First-principles data

Crystal, Symmetry, Case, Functional, Result, experiment
LaPtIn3, "I4mm, tetragonal", -, DFT (r2SCAN), softest optical mode frequency at q = 0 (negative if unstable) 29.81 1/cm, -
Ti4RhPd, "P4/mmm, tetragonal", -, DFT (r2SCAN), softest optical mode frequency at q = 0 (negative if unstable) 103.6 1/cm, -
GeSe2, "I-42d, tetragonal", -1.5% biaxial strain in the (110) plane, DFT (PBEsol), softest optical mode frequency at q = 0 (negative if unstable) 46.37 1/cm; mean high-frequency relative permittivity 8.278; directionally averaged long-wavelength refractive index 2.877, "unstrained GeSe2 (phase not stated): refractive index = 2.65 (at 589 nm, least principal value)"
Rb2Ga2SiGe, "P-6m2, hexagonal", +2% biaxial strain in the (0001) plane, DFT (r2SCAN), softest optical mode frequency at q = 0 (negative if unstable) 44.06 1/cm, -
CaSc2Rh3, "P4/mmm, tetragonal", on the lattice of CaSc2Pt3, PET-OMat-S (machine-learned potential), softest optical mode frequency at q = 0 (negative if unstable) 67.77 1/cm, -
Hf3W3Ge2Si, "P-62m, hexagonal", -, DFT (r2SCAN), softest optical mode frequency at q = 0 (negative if unstable) 81.53 1/cm, -
BaBi2O6, "P-31m, trigonal", -, DFT (r2SCAN), "softest optical mode frequency at q = 0 (negative if unstable) 85.98 1/cm; lattice thermal conductivity at 300 K, averaged over x, y and z 4.352 W/(m K); 300 K lattice thermal conductivity (LTC) transverse to the c axis 5.112 W/(m K); lattice contribution to the c-axis thermal conductivity at 300 K 2.832 W/(m K); Tr(κL)/3 at 300 K with zero isotopic mass variance 4.359 W/(m K)", -
Ca4PNBr2, "P2/m, monoclinic", -, PET-OMAD-S (machine-learned potential), softest optical mode frequency at q = 0 (negative if unstable) 62.14 1/cm, -
Nb6InBi, "Pm-3, cubic", -, DFT (PBEsol), softest optical mode frequency at q = 0 (negative if unstable) 80.98 1/cm, -
IrNi7, "Fm-3m, cubic", -, DFT (PBEsol), softest optical mode frequency at q = 0 (negative if unstable) 114.4 1/cm, -
NiPt, "R-3m, rhombohedral", +0.75% biaxial strain in the (10-10) plane, CHGNet 0.3.0 (machine-learned potential), softest optical mode frequency at q = 0 (negative if unstable) 30.91 1/cm, -
LaFClI, "R3m, rhombohedral", -, PET-MAD-S 1.6+D3(BJ) (machine-learned potential), softest optical mode frequency at q = 0 (negative if unstable) 77.16 1/cm, -
Hf2N, "Pnnm, orthorhombic", -, hybrid DFT (HSE06), softest optical mode frequency at q = 0 (negative if unstable) 68.87 1/cm, -
LaRhSi, "P4/nmm, tetragonal", -, DFT (PBEsol), softest optical mode frequency at q = 0 (negative if unstable) 94.49 1/cm, -
CuPF6, Fm-3m, -, optB88-vdW, softest optical mode frequency at q = 0 (negative if unstable) -53.11 1/cm, -
YGaAl2N4, "Pmm2, orthorhombic", +3.6% uniaxial strain along [010], DFT (PBEsol), softest optical mode frequency at q = 0 (negative if unstable) 135.6 1/cm; mean high-frequency relative permittivity 6.051; directionally averaged long-wavelength refractive index 2.460, -